Simulation summary

compound, symmetry, theory, density of states at the Fermi level [per eV per atom]
Ca₂CrReO₆, "P2₁/c, #14", r2SCAN+U, 0.13